1. m-hafnium oxide, indium–vacancy defect pair (In(Hf)–V(O)), oxygen site having 3 hafnium neighbours, mean distance 2.08 Å, excess of spin-up over spin-down worth 1 μB at charge 0 and 0 μB at charge -1: DD-r2SCAN (remark: one charge is never the lowest (negative U); one vibration describes it poorly; the host also self-traps holes; such values missed their lab check) emission width at 0 K (hole capture at charge -1) 0.47 eV
2. reaction Co(PF₃)* → Co* + PF₃* on Al/Co-terminated CoAl(110): rev-vdW-DF2 (remark: this method missed its lab check; the saddle has no imaginary mode on a rigid slab; an earlier saddle may be higher; the saddle is mainly another motion than the bond's breaking) activation barrier from the adsorbed reactant 0.01 eV
3. host-network oxygen near the interface of a-InGaZnO₄ covered by a-SiO₂, 5.6 Å into the amorphous SiO2 from interface 2, total charge +1, reaction: among the atoms of O-H, a step that breaks O-H and forms O-H: HISS (remark: one path at one site in one model; not checked against measurements) reaction energy (final less initial state) 0.45 eV
4. an isolated pair of neutral Na and Ga atoms, lowest electronic state found, head-on collision, by centre-of-mass energy: scalar-relativistic Hartree-Fock (remark: not checked against measurements) distance of closest approach (at 1 eV) 2.209 Å, distance of closest approach (at 3 eV) 1.873 Å, distance of closest approach (at 10 eV) 1.451 Å, distance of closest approach (at 30 eV) 1.142 Å, distance of closest approach (at 100 eV) 0.879 Å, distance of closest approach (at 300 eV) 0.658 Å